DFT results

Calculations on a surface Zn atom (bonded to 2 F and O, and to F of the adsorbate; 1.2 Å below the adsorbate-free surface's top heavy atom; one of 2 alike) beside reacted ClF3 (split into ClF2 (on O and Zn) and F (on Zn)) on fluorinated ZnO(10-10) surface of wurtzite, 11.9 F per nm² (adsorbed at an areal density of 0.75/nm²) with r²SCAN ΔSCF on r²SCAN+rVV10 geometries (remark: its lab check passed, but had no case like this; the surface is metastable, as it has a lower form; its calibration, in a metal, may not carry over; other products may be lower) yield a Zn 2p3/2 BE (vs. E_vac of the adsorbate-free surface, one-point calibration to experiment) of 1028.59 eV.